Computed values

According to DFT-r2SCAN, Al (space group Fm-3m) ([111] tensile test at a constant confining pressure of 8 GPa, other stresses relaxed, stress and strain measured from the hydrostatically compressed state) (remark: past the first instability in r2SCAN) has a separation of the neighboring aluminum atoms pulled apart most under tensile loading to 17.5% strain of 3.059 Å. At the DFT-r2SCAN level, Al2Cu (space group I4/mcm) (C16-type, sheared along [001] on the (110) plane, remaining stresses relaxed to zero) (remark: past the first instability in r2SCAN) shows a length of the most stretched Al–Al bond at 24.5% shear strain of 3.107 Å.